compound & symmetry & system & functional & remark & result \\
\hline
orthorhombic In3Ga2AlN6 & Pmm2 & - & PET-OMat-S (machine-learned potential) & - & elastic Debye temperature 491.8 K \\
WC-type NbN & - & shear strain of +1.2% between the [11-20] and [0001] directions & r2SCAN & - & lowest optical phonon at the zone centre (negative if imaginary) 511.2 cm⁻¹ \\
monoclinic Y2ScAlO6 & C2/m & - & r²SCAN+D3(BJ)-ATM & - & mean electronic relative permittivity 4.175; long-wavelength refractive index (mean over directions) 2.043 \\
trigonal VTa3Nb2C3 & P3m1 & - & MS2 & doubtful & density of states within about 0.2 eV of the Fermi level 0.304 states/eV per atom \\
tetragonal Sc2HfInC & P4/mmm & uniaxially strained by +1.5% along [110] & HSE06 & - & volume 18.6 Å³/atom \\
InGaB2N4 & I-42m & -1.6% uniaxial strain along [001] & HSE06 & - & calculated smallest direct gap 3.431 eV \\
tetragonal TaIrRhIn & I-4m2 & - & r2SCAN & - & resistivity times mean free path, ρλ (along c) 21.67 10⁻¹⁶ Ω m² \\
rhombohedral MgHgZn2S4 & R3m & biaxially strained by +2.4% in the (0001) plane & DD-RSH-CAM & - & calculated band gap 2.44 eV \\
orthorhombic Ta2NbSi & Ama2 & biaxially strained by +0.5% in the (010) plane & PET-MAD-S 1.6 (machine-learned potential) & - & volume 16.8 Å³/atom \\
trigonal CoNiCuAl3 & P3m1 & biaxially strained by +0.8% in the (11-20) plane & PBEsol & - & volume 12.1 Å³/atom \\
tetragonal SrPtSi3 & I4mm & - & mBEEF & - & density of states within about 0.2 eV of the Fermi level 0.297 states/eV per atom \\
orthorhombic V5In & Cmmm & - & SG4 & - & volume 14.2 Å³/atom \\